Calculated properties

Crystal	Symmetry	System	Method	Remark	Result
Al₂BaSi₂ (001)	I4/mmm	-	RPBE	-	oxygen adsorption energy calculated with the RPBE functional -0.985 eV
GaZrGe (001)	I4₁/amd	slab: large	RPBE	-	oxygen adsorption energy calculated with the RPBE functional -0.159 eV
CeAu5Cd	I-4m2	(110) surface	RPBE	-	oxygen adsorption energy calculated with the RPBE functional -1.216 eV; adsorption energy of OOH calculated with the RPBE functional 2.35 eV; E_ads(O) − E_ads(OOH) (RPBE) -3.57 eV
ReFeSi	P3m1	(11-20) surface	RPBE	-	oxygen adsorption energy calculated with the RPBE functional -0.52 eV; carbon adsorption energy calculated with the RPBE functional 1.82 eV; RPBE adsorption energy difference E_ads(C) − E_ads(O) 2.339 eV
CrW₈ (110)	I4/mmm	-	RPBE	-	oxygen adsorption energy calculated with the RPBE functional -1.80 eV; carbon adsorption energy calculated with the RPBE functional 0.14 eV; RPBE adsorption energy difference E_ads(C) − E_ads(O) 1.94 eV
MoHfGe (101)	Pnma	slab: large	RPBE	-	oxygen adsorption energy calculated with the RPBE functional -2.46 eV
Co₅Sc₂B₄ (010)	Fmmm	-	RPBE	-	oxygen adsorption energy calculated with the RPBE functional -2.546 eV
La₅B₂N₆ (311)	C2/m	-	RPBE	-	oxygen adsorption energy calculated with the RPBE functional -2.275 eV
Ga₂Fe₃ (0001)	R3̄m	slab: large	RPBE	-	oxygen adsorption energy calculated with the RPBE functional -0.106 eV
Fe₄MnSiB₂ (001)	I4/mcm	-	RPBE	-	oxygen adsorption energy calculated with the RPBE functional -0.086 eV
Ti4ZnN2	R-3m	(0001) surface, slab: large	RPBE	-	oxygen adsorption energy calculated with the RPBE functional -2.928 eV
ZrTi5N6	C2/m	-	RPBE	-	oxygen adsorption energy calculated with the RPBE functional -0.68 eV
orthorhombic Ni₂Ge (100)	-	-	RPBE	-	oxygen adsorption energy calculated with the RPBE functional 0.96 eV; adsorption energy of CO calculated with the RPBE functional -1.52 eV; E_ads(O) − E_ads(CO) (RPBE) 2.47 eV
IrFe₃Zr₂ (101̄0)	P6₃/mmc	slab: large	RPBE	-	oxygen adsorption energy calculated with the RPBE functional -2.499 eV
Ga₃Co₆Fe (102̄)	P2₁/m	-	RPBE	-	oxygen adsorption energy calculated with the RPBE functional -0.008 eV
Ce2PbC2	C2/c	(101) surface	RPBE	-	oxygen adsorption energy calculated with the RPBE functional -1.33 eV
Sc₃LiO₄ (100)	Pm3̄m	-	RPBE	-	oxygen adsorption energy calculated with the RPBE functional -1.83 eV; chlorine adsorption energy calculated with the RPBE functional -2.72 eV; RPBE adsorption energy difference E_ads(O) − E_ads(Cl) 0.89 eV
FeMn₃ (110)	Pmmm	-	RPBE	relaxed again into space group P4/mmm	oxygen adsorption energy calculated with the RPBE functional -1.15 eV; carbon adsorption energy calculated with the RPBE functional 1.40 eV; RPBE adsorption energy difference E_ads(C) − E_ads(O) 2.55 eV
Ti2Rh6B	Fm-3m	(111) surface	RPBE	-	oxygen adsorption energy calculated with the RPBE functional -0.55 eV
Al₂CaSi₂ (101̄1)	P3̄m1	-	RPBE	-	oxygen adsorption energy calculated with the RPBE functional -0.874 eV
Fe4Zn	Fmmm	(001) surface	RPBE	-	oxygen adsorption energy calculated with the RPBE functional -0.69 eV; carbon adsorption energy calculated with the RPBE functional 1.05 eV; RPBE adsorption energy difference E_ads(C) − E_ads(O) 1.741 eV
Co₁₂Mn₅Y₂ (112̄0)	R3̄m	slab: large	RPBE	-	oxygen adsorption energy calculated with the RPBE functional -1.714 eV
Co₂FeMn (110)	Fm3̄m	slab: large	RPBE	-	oxygen adsorption energy calculated with the RPBE functional -0.644 eV
Ga₂Co₅Mn (112)	P4/mmm	slab: large	RPBE	-	oxygen adsorption energy calculated with the RPBE functional -0.308 eV
Y3Co8Sn4	P63mc	(10-10) surface	RPBE	-	oxygen adsorption energy calculated with the RPBE functional -2.316 eV
CuZr₅Sb₃ (101̄0)	P6₃/mcm	slab: large	RPBE	-	oxygen adsorption energy calculated with the RPBE functional -2.53 eV
Ga₃NiHf₂ (201̄)	Cm	-	RPBE	-	oxygen adsorption energy calculated with the RPBE functional -1.89 eV; carbon adsorption energy calculated with the RPBE functional 1.53 eV; RPBE adsorption energy difference E_ads(C) − E_ads(O) 3.42 eV
Mn4FeGa	C2/m	(001) surface	RPBE	relaxed again to a c axis 8% shorter than its try's	oxygen adsorption energy calculated with the RPBE functional -1.22 eV; carbon adsorption energy calculated with the RPBE functional 1.09 eV; RPBE adsorption energy difference E_ads(C) − E_ads(O) 2.31 eV
Nb₂Hf₂C₃ (311̄)	C2/m	-	RPBE	-	oxygen adsorption energy calculated with the RPBE functional -2.11 eV; carbon adsorption energy calculated with the RPBE functional 0.44 eV; RPBE adsorption energy difference E_ads(C) − E_ads(O) 2.56 eV
Cu₂CeSi (131)	Cmcm	-	RPBE	-	oxygen adsorption energy calculated with the RPBE functional -1.95 eV; adsorption energy of CO calculated with the RPBE functional -1.08 eV; E_ads(O) − E_ads(CO) (RPBE) -0.87 eV
SnGa₂Nb₅	Fmmm	-	RPBE	−2.23 eV and −2.68 eV on other faces	oxygen adsorption energy calculated with the RPBE functional -2.335 eV
Cu₂Sc₂Si₃ (112)	Cmcm	slab: large	RPBE	-	oxygen adsorption energy calculated with the RPBE functional -1.41 eV